Simulation summary

Within r2SCAN, RuPd₈ (I4/mmm) is found to have a L* value of 88, a colour parameter a* of 1, a CIELAB b* of 2 and a CIE 1976 a,b chroma of 2.